1. BaTe (Fm-3m, No. 225), on the lattice of SrTe: DFT (PBE) mean nearest-neighbor separation 3.362 Å, average of the 6 shortest interatomic distances from the Ba site 3.362 Å
2. ordered Zn0.5Hg0.5Se0.5Te0.5 (R3m, No. 160), on the lattice of CdHgSeTe: DFT (PBE) mean nearest-neighbor separation 2.738 Å, average of the 4 shortest interatomic distances from the Zn site 2.731 Å
3. PbCd5Se6 (P3m1, No. 156), +2.4% biaxial strain in the (0001) plane, other dimensions held: DFT (PBE) mean nearest-neighbor separation 2.752 Å, minimum distance from Pb to its nearest neighbors 2.941 Å, distance from lead to the furthest atom in its first coordination sphere 3.177 Å
4. PdMoTe4 (P-3m1, No. 164), on the lattice of PtMoTe4: rev-vdW-DF2 mean nearest-neighbor separation 2.732 Å, average of the 6 shortest interatomic distances from the Pd site 2.679 Å
5. CoNiGe4 (R-3m), +1% uniaxial strain along [0001], other dimensions held: DFT (PBEsol) mean nearest-neighbor separation 2.427 Å, minimum distance from Ni to its nearest neighbors 2.449 Å, distance from nickel to the furthest atom in its first coordination sphere 2.485 Å
6. VFeBr6, sheet, +1.6% biaxial strain in its plane: DFT (PBEsol) (remark: not the ground state) mean nearest-neighbor separation 2.498 Å, vertical height h between the lowest and highest atoms 2.856 Å, minimum distance from Br to its nearest neighbors 2.492 Å, distance from bromine to the furthest atom in its first coordination sphere 2.539 Å
7. CdCuO2 (P4/mmm), on the lattice of CaCuO2: DFT-LDA mean nearest-neighbor separation 2.031 Å, average of the 8 shortest interatomic distances from the Cd site 2.446 Å
8. Cu2HgSiS4 (I-4, No. 82), on the lattice of Cu2HgSiSe4: DFT (PBE) mean nearest-neighbor separation 2.364 Å, average of the 4 shortest interatomic distances from the S site 2.491 Å
9. Sb2Se3 (Pnma, No. 62), -1.5% uniaxial strain along [001], other dimensions held: PBE+D3(BJ) mean nearest-neighbor separation 2.697 Å, minimum distance from Se to its nearest neighbors 2.648 Å, distance from selenium to the furthest atom in its first coordination sphere 2.783 Å
10. SnSi3 (P-4m2), on the lattice of GeSi3: DFT (PBE) mean nearest-neighbor separation 2.355 Å, average of the 4 shortest interatomic distances from the Sn site 2.486 Å
11. A15 V3Al, on the lattice of V3Ga: DFT (PBE) mean nearest-neighbor separation 2.464 Å, average of the 12 shortest interatomic distances from the Al site 2.676 Å
12. PtPdNi2Si4 (Pm, No. 6), -3.6% biaxial strain in the (010) plane, other dimensions held: DFT (PBE) mean nearest-neighbor separation 2.301 Å, minimum distance from Si to its nearest neighbors 2.244 Å, distance from silicon to the furthest atom in its first coordination sphere 2.565 Å
13. VSTe, two-dimensional (2D) nanosheet: DFT (PBE) mean nearest-neighbor separation 2.482 Å, vertical height h between the lowest and highest atoms 3.104 Å, a-axis length 3.473 Å, average of the 6 shortest interatomic distances from the V site 2.549 Å
14. Ti3Se4Te2 (P-3m1, No. 164), on the lattice of Sn3Se4Te2: rev-vdW-DF2 mean nearest-neighbor separation 2.704 Å, average of the 6 shortest interatomic distances from the Ti site 2.705 Å
15. Cu3Au-type PdCu3, -4.5% biaxial strain in the (001) plane, other dimensions held: DFT (PBEsol) mean nearest-neighbor separation 2.469 Å, minimum distance from Pd to its nearest neighbors 2.469 Å, distance from palladium to the furthest atom in its first coordination sphere 2.528 Å
16. ZrTa2Nb3N6 (Cm, No. 8), +1.5% uniaxial strain along [001], other dimensions held: DFT (PBEsol) mean nearest-neighbor separation 2.187 Å, minimum distance from Nb to its nearest neighbors 2.169 Å, distance from niobium to the furthest atom in its first coordination sphere 2.251 Å
17. ZnReN2 (P6_3/mmc, No. 194): r2SCAN meta-GGA mean nearest-neighbor separation 2.162 Å, a-axis length 2.814 Å
18. K3TaNb2O9 (P4/mmm), +1.12% shear strain between [001] and [110]: DFT (PBEsol) mean nearest-neighbor separation 2.119 Å, minimum distance from Nb to its nearest neighbors 1.907 Å, distance from niobium to the furthest atom in its first coordination sphere 2.084 Å
19. In3Al4P3As4 (R3m, No. 160), +1.6% uniaxial strain along [0001], other dimensions held: DFT (PBEsol) mean nearest-neighbor separation 2.472 Å, minimum distance from P to its nearest neighbors 2.375 Å, distance from phosphorus to the furthest atom in its first coordination sphere 2.577 Å
20. tetrataenite (NiFe), +1.5% uniaxial strain along [001], other dimensions held: DFT (PBE) mean nearest-neighbor separation 2.515 Å, minimum distance from Ni to its nearest neighbors 2.515 Å, distance from nickel to the furthest atom in its first coordination sphere 2.541 Å
21. paraelectric hexagonal YMnO3, +2% biaxial strain in the (10-10) plane, other dimensions held: DFT (PBE) (remark: doubtful: the cells may differ in a second way, such as a distortion that only some of them made, so their differences needn't come from the stated change) mean nearest-neighbor separation 2.005 Å, distance from manganese to the furthest atom in its first coordination sphere 2.398 Å
22. InAlO3 (R-3c, No. 167), on the lattice of LaAlO3: DFT (PBE) mean nearest-neighbor separation 2.022 Å, average of the 12 shortest interatomic distances from the In site 2.731 Å
23. MgZn7O8 (Cm), +3% uniaxial strain along [100], other dimensions held: DFT (PBEsol) mean nearest-neighbor separation 1.990 Å, minimum distance from Mg to its nearest neighbors 1.979 Å, distance from magnesium to the furthest atom in its first coordination sphere 2.005 Å
24. SnMoSe4 (P2_1/m, No. 11), +4.5% shear strain between [010] and [100]: PBE+D3(BJ) mean nearest-neighbor separation 2.602 Å, minimum distance from Sn to its nearest neighbors 2.650 Å, distance from tin to the furthest atom in its first coordination sphere 2.684 Å
25. Ta2W2CN (P2/m, No. 10), +1.5% uniaxial strain along [100], other dimensions held: r2SCAN meta-GGA mean nearest-neighbor separation 2.144 Å, minimum distance from Ta to its nearest neighbors 2.154 Å, distance from tantalum to the furthest atom in its first coordination sphere 2.173 Å
26. Y3ScSi6N8O6 (Cm, No. 8), +1% uniaxial strain along [100], other dimensions held: DFT (PBEsol) mean nearest-neighbor separation 1.786 Å, minimum distance from Y to its nearest neighbors 2.338 Å, distance from yttrium to the furthest atom in its first coordination sphere 2.915 Å
27. ordered Hg0.5Zn0.5Se (P3m1, No. 156), +2.4% uniaxial strain along [1-100], other dimensions held: DFT (PBEsol) mean nearest-neighbor separation 2.525 Å, minimum distance from Zn to its nearest neighbors 2.443 Å, distance from zinc to the furthest atom in its first coordination sphere 2.543 Å
28. Ga4ISe2S (Cm, No. 8): DFT (PBE) mean nearest-neighbor separation 2.572 Å, a-axis length 11.41 Å, b-axis lattice constant 6.393 Å
29. NbWMo2 (Pm, No. 6), +2% biaxial strain in the (001) plane, other dimensions held: DFT (PBEsol) mean nearest-neighbor separation 2.741 Å, minimum distance from Mo to its nearest neighbors 2.739 Å, distance from molybdenum to the furthest atom in its first coordination sphere 2.807 Å
30. SbVS4, sheet: DFT (PBE) mean nearest-neighbor separation 2.419 Å, vertical height h between the lowest and highest atoms 2.855 Å, a-axis length 3.505 Å, b-axis lattice constant 6.345 Å, average of the 3 shortest interatomic distances from the S site 2.500 Å
31. Ni3AgAl4 (Cmmm, No. 65), +1.5% biaxial strain in the (001) plane, other dimensions held: DFT (PBEsol) mean nearest-neighbor separation 2.552 Å, minimum distance from Ni to its nearest neighbors 2.521 Å, distance from nickel to the furthest atom in its first coordination sphere 3.181 Å
32. HfSn3O8 (C2/m, No. 12), +2.4% biaxial strain in the (001) plane, other dimensions held: DFT (PBEsol) mean nearest-neighbor separation 2.100 Å, minimum distance from Hf to its nearest neighbors 2.100 Å, distance from hafnium to the furthest atom in its first coordination sphere 2.109 Å